compound  space group  method  result
PdAg2Al6  Immm, orthorhombic  r2SCAN  interband ε2 (0.5 eV) 35; interband ε2 (0.75 eV) 15; interband ε2 (1 eV) 5.8; interband ε2 (1.25 eV) 3.3; interband ε2 (1.5 eV) 2.2; interband ε2 (2 eV) 3.7
Sc3IrIn2  Cmmm, orthorhombic  r2SCAN  interband ε2 (3 eV) 17; interband ε2 (5 eV) 10
Sr4Pd3In  Pmm2, orthorhombic  r2SCAN  interband ε2 (0.5 eV) 54; interband ε2 (0.75 eV) 37; interband ε2 (1 eV) 21; interband ε2 (1.25 eV) 14; interband ε2 (1.5 eV) 16; interband ε2 (2 eV) 12
YSc2S  R3m, rhombohedral  r2SCAN  interband ε2 (3 eV) 7.3; interband ε2 (5 eV) 4.8
Hf6Ru5Ir  Immm, orthorhombic  r2SCAN  interband ε2 (3 eV) 16; interband ε2 (5 eV) 13
RaHg4F12  Im-3m, cubic  r2SCAN  interband ε2 (3 eV) 0.05; interband ε2 (5 eV) 2.1
HfTi2Al5  I4/mmm  r2SCAN  interband ε2 (0.5 eV) 41; interband ε2 (0.75 eV) 24; interband ε2 (1 eV) 24; interband ε2 (1.25 eV) 33; interband ε2 (1.5 eV) 31; interband ε2 (2 eV) 27
Mg14SnSi  P-6m2, hexagonal  r2SCAN  interband ε2 (3 eV) 5.3; interband ε2 (5 eV) 0.94